First-principles data

compound; system; method; remark; Bader topological charge of Kr [e]; maximum atomic displacement of the glass [Å]; strain energy of the glass network [eV]
a-SiO₂; one Kr atom, at one cell's bottleneck, in a ring of 9 Si and 9 O atoms, centred 2.58 Å from the nearest atom of the undisturbed glass, closest contact Kr to O 2.84 Å, at the transition state; r²SCAN+rVV10; a learned potential made the glass; 0.02; 0.35; 0.19
Si₃₀C₁₀O₅₅H₃₀ model of organosilicate glass (SiCOH) with a methyl-to-silicon ratio of 1:3; one Kr atom, at one cell's bottleneck, centred 1.52 Å from the nearest atom of the undisturbed glass, closest contact Kr to H 2.78 Å, at the transition state; r²SCAN+rVV10; the glass is a bond-switching model; 0.00; 1.50; 0.21
sp²-bonded amorphous BN; one Kr atom, at one cell's bottleneck, in a ring of 9 B and 9 N atoms, centred 2.07 Å from the nearest atom of the undisturbed glass, closest contact Kr to N 2.60 Å, at the transition state; r²SCAN+rVV10; "the glass is a bond-switching model; bonds of the glass change"; 0.00; 0.53; 1.07
a-SiOCN containing 11 at.% H (Si₄₀O₄₀N₁₈C₁₀H₁₄ cell); one Kr atom, at one cell's lowest site, centred 2.8 Å from the nearest atom of the undisturbed glass, closest contact Kr to H 2.80 Å, at rest; r²SCAN+rVV10; the glass is a bond-switching model; 0.01; 0.06; 0.00